Pm-3m YMg(110) on F-43m ScPdSb(110) by r2SCAN+rVV10 -> shortest nearest-neighbour distance across the interface 2.70 Å, interface dipole -0.273 eV
Bi2Te2S(0001) [R-3m]/GdNbO4(010) [C2/c] by r2SCAN+rVV10 -> work per unit area to separate the interface into two free surfaces 0.324 J m-2, shortest nearest-neighbour distance across the interface 3.19 Å, interface dipole -0.152 eV
Fddd RuGa2(010) on F-43m GaN(100) by r2SCAN+rVV10 with HSE06 band edges -> VBO (RuGa2 − GaN) 2.23 eV, CBO (RuGa2 − GaN) -0.188 eV
TaSe3(10-1) [P2_1/m] contact on Ge4As2Te7(0001) [R-3m] by r2SCAN+rVV10 with HSE06 band edges (remark: this method failed a lab check: a barrier's change between two metals on one substrate) -> φ_Bp -0.192 eV
F-43m CdSe(111)A on R-3m Sb2Te2Se(0001) by r2SCAN+rVV10 -> work per unit area to separate the interface into two free surfaces 0.362 J m-2, shortest nearest-neighbour distance across the interface 3.23 Å, interface dipole 0.421 eV
BaO-terminated BaZrO3(001) (cubic perovskite type) covered by CuPd(110) by r2SCAN+rVV10 with HSE06 band edges -> φ_Bn 2.13 eV
Cu2ZnSiS4(010) [Pmn2_1] with a MgTe(10-10) [P6_3mc] overlayer by r2SCAN+rVV10 with HSE06 band edges -> VBO (MgTe − Cu2ZnSiS4) 0.148 eV, CBO (MgTe − Cu2ZnSiS4) 0.561 eV
MoTe2(0001) [P6_3/mmc] with a MgH2(100) [P4_2/mnm] overlayer by r2SCAN+rVV10 with HSE06 band edges -> VBO (MgH2 − MoTe2) -1.83 eV, CBO (MgH2 − MoTe2) 1.84 eV
NbN(10-11) [P-6m2]/NbBO4(100) [I4_1/amd] by r2SCAN+rVV10 -> shortest nearest-neighbour distance across the interface 2.02 Å, interface dipole -1.40 eV
ZrSiO4(100) [I4_1/amd] with a Nd2O3(01-11) [P-3m1] overlayer by r2SCAN+rVV10 with HSE06 band edges (remark: 4f levels left out) -> VBO (Nd2O3 − ZrSiO4) 1.78 eV, CBO (Nd2O3 − ZrSiO4) 0.565 eV
Ti2AlN(0001) [P6_3/mmc] contact on CaMg2As2(10-11) [P-3m1], fit 2 by r2SCAN+rVV10 with HSE06 band edges (remark: this method failed a lab check: a barrier's change between two metals on one substrate) -> φ_Bn 0.248 eV, φ_Bp 1.59 eV
bilayer with MoSe2 on top of MoTe2 by HSE06 with r2SCAN's spin-orbit shift -> computed E_g(MoTe2) 1.37 eV, computed E_g(MoSe2) 1.79 eV